{"compound": "chalcopyrite-type ZnSnSb2", "system": "C at the Sb position", "method": "HSE06 hybrid DFT", "acceptor level (0/-) above Ev [eV]": 0.02, "acceptor level (0/-) below Ec [eV]": 0.56}
{"compound": "Cu2Al2Te3Se", "space_group": "C2, #5", "system": "Mg at the Al position", "method": "HSE06 hybrid DFT", "acceptor level (0/-) above Ev [eV]": 0.06, "acceptor level (0/-) below Ec [eV]": 1.99}
{"compound": "Zn4TeSe3", "space_group": "P-43m, #215", "system": "missing Zn atom", "method": "HSE06 hybrid DFT", "remark": "further charges may be stable", "transition level (2+/-) above Ev [eV]": 0.30, "transition level (2+/-) below Ec [eV]": 1.83, "double acceptor level (-/2-) above Ev [eV]": 0.84, "double acceptor level (-/2-) below Ec [eV]": 1.29}
{"compound": "4H-SiC", "system": "Cl at the C position paired with a missing C atom", "method": "HSE06 hybrid DFT", "remark": "Cl_C–v_C(+1) has rearranged away from the named sites; Cl_C–v_C(0) has rearranged away from the named sites", "donor level (+/0) above Ev [eV]": 2.54, "donor level (+/0) below Ec [eV]": 0.60}